DFT results

Pb₈SSe₇ (No. 47) by HSE -> calculated energy band gap 0.8 eV